compound & symmetry & system & method & result \\
\hline
orthorhombic Sc$_9$Te$_2$(010) surface & Cmc2$_1$ & outermost layer Sc, subsurface Sc (out of 3 Sc), 2 Sc (out of 3 Sc) and Sc & DFT (r2SCAN) & outer atoms move out from slab middle (Sc) -0.40 Å \\
tetragonal copper aluminum diselenide(101) surface & P4$_2$/m & outermost layer Se, subsurface AlSe & r2SCAN+rVV10 & outer atoms move out from slab middle (Se) 0.18 Å \\